Simulation summary

DFT-r2SCAN predicts that the (0001) facet of Y10Sn3Sb3 (yttrium tin antimonide) [#189] (2 Y termination above Y3Sn3) has a WF of 2.29 eV.
r2SCAN+rVV10 predicts that the (10-11) facet of La3TiSb5 (lanthanum titanium antimonide) [#193] (half a layer of TiSb2 termination above La) has a WF of 4.14 eV.
DFT-r2SCAN gives a (10-12)-oriented Y5Ge3C surface [#193] (Ge termination above Y) a WF of 3.55 eV.
r2SCAN+rVV10 predicts that a (010)-oriented indium monoantimonide-IV surface [#63] (In2Sb2 termination above InSb) has a WF of 4.41 eV. In the lab, InSb (zincblende, F-43m) shows a work function of 4.8 eV (300 K).
r2SCAN+rVV10 gives the (11-2) facet of Ba3Mg2Sb4 (barium magnesium antimonide) [#12] (Mg termination above Sb) a WF of 3.80 eV.
DFT-r2SCAN predicts that a (110)-oriented CuMnTeO6 surface [#102] (3 O termination above Cu2Mn2Te2O6) has a WF of 6.80 eV.
DFT-r2SCAN gives the (111) facet of elemental manganese (Mn) [#213] (Mn termination above 3 Mn) a WF of 4.02 eV. In experiments on Mn (I-43m), the work function is 4.1 eV (photoelectric).
DFT-r2SCAN gives the (010) facet of Sr2Ru7O18 (strontium ruthenium oxide) [#2] (O termination above RuO, O and O) a WF of 5.48 eV.
DFT-r2SCAN predicts that the (100) facet of Pt2HfSi (platinum hafnium silicide) [#63] (Pt2HfSi termination above Pt2HfSi) has a WF of 4.43 eV.
DFT-r2SCAN gives a (10-11)-oriented intermetallic Ca2NiAl3 surface [#194] (Al termination above Ni) a WF of 3.65 eV.
DFT-r2SCAN gives a (001)-oriented La2IrPdAs2O2 surface [#115] (La termination above 2 O) a WF of 3.27 eV.
DFT-r2SCAN gives the (101) surface of Fe8N [I4/mmm] (ending in 3 Fe over Fe) a WF of 4.74 eV.
DFT-r2SCAN gives the (100) surface of Hf2Nb2C3 [C2/m] (ending in Hf over Nb) a WF of 4.63 eV.
DFT-r2SCAN predicts that the (10-10) facet of ScAuSi (scandium gold silicide) [#187] (Si termination above Sc) has a WF of 4.93 eV.
DFT-r2SCAN predicts that a (10-12)-oriented intermetallic PrAgPb surface [#186] (Pb termination above Ag and 2 Pr) has a WF of 3.74 eV.
DFT-r2SCAN predicts that the (10-14) facet of Ba3Mn2IrO9 (barium manganese iridium oxide) [#166] (2 O termination above Ba) has a WF of 4.17 eV.
DFT-r2SCAN predicts that the (101) surface of SrPdIn [Pnma] (ending in SrPd over Sr) has a WF of 2.71 eV.
DFT-r2SCAN predicts that a (114)-oriented intermetallic Ti4NiIr3 surface [#139] (Ti4NiIr3 termination above Ti4NiIr3) has a WF of 4.24 eV.
DFT-r2SCAN predicts that the (10-11) facet of nickel (Ni) [#194] (Ni termination above Ni and Ni) has a WF of 4.74 eV. When Ni (fcc, Fm-3m) is measured, the work function is 5.15 eV.
DFT-r2SCAN predicts that the (100) surface of rock-salt TmAs [Fm-3m] (ending in TmAs over TmAs) has a WF of 4.05 eV.
DFT-r2SCAN gives a (10-10)-oriented WC-type molybdenum mononitride surface [#187] (Mo termination above N) a WF of 4.66 eV. Measurements on MoN (phase not stated) find a work function of 5.33 eV (capacitor top electrode material).
DFT-r2SCAN gives the (001) surface of Lu2BiO2 [I4/mmm] (ending in half a plane of Bi over Lu) a WF of 5.33 eV.
DFT-r2SCAN gives the (10-10) facet of InTi4N3 (indium titanium nitride) [#194] (In (out of InTi2N2) termination above 2 Ti (out of Ti4N2), 2 N (out of InTi2N2), InTi2 (out of InTi2N2), Ti2N2 (out of Ti4N2), Ti2N2 (out of InTi2N2) and InTi2N2) a WF of 3.37 eV.
DFT-r2SCAN gives a (110)-oriented L12 LaPd3 surface [#221] (LaPd termination above 2 Pd) a WF of 2.59 eV.